We ran r²SCAN on an extra S atom in amorphous W2N (mean over cells) (remark: not checked against measurements; a site's energy may be too low, if the glass itself settled; the glass itself settled at a saddle, which makes this unsure; a cell of the glass isn't fully settled; the settled glass's own saddles weren't calculated, which makes the barrier unsure; a most stable site has a host atom moved to another place, and a lower one may have been missed; an unconverged hop may be higher; leaves out a cell with no converged saddle; a learned potential made the glass) and found that its ZPE contribution to the diffusion activation energy is -0.01 eV.